Calculated properties

cubic AlN(110) (No. 216), thickness t = 7.7 Å
functional: r²SCAN
electron affinity (EA): 2.90 eV
lab value: AlN (phase not stated): electron affinity = 1.9 eV (clean surface, approximate)

VMoGe4 (No. 11)
functional: PET-OMat-S (machine-learned potential)
softest optical mode frequency at q = 0 (negative if unstable): 95.98 cm-1